[HSE06 on r2SCAN geometries] amorphous InGaZnO4, Zn atom (bonded to 5 O; 2.93 Å from the defect) at an O vacancy (charge 0; the missing O was bonded to 1 In and 2 Ga; nearest metals Ga at 1.6 Å, Ga at 1.8 Å, In at 2.3 Å, Zn at 2.9 Å and Zn at 3.0 Å) (remark: such values missed their lab check; a learned potential made the glass): zinc-67 quadrupolar coupling C_Q = -15.4 MHz